First-principles data

Within PBE, rhombohedral F2 H1 Li1 (R-3m) (ε_biax = -2% in the (0001) plane) is found to have a static relative permittivity of 8.8.

Within PBEsol, matlockite (PbFCl) (ε_biax = -3% in the (100) plane) is found to have a static relative permittivity of 32.8.

Within PBEsol, rhombohedral Mg1 O2 Zn1 (R3m) (ε_biax = -1.2% in the (0001) plane) is found to have a static relative permittivity of 7.5.

Within PBEsol, sulvanite-type Cu3TaS4 (P-43m) is found to have a static relative permittivity of 6.6.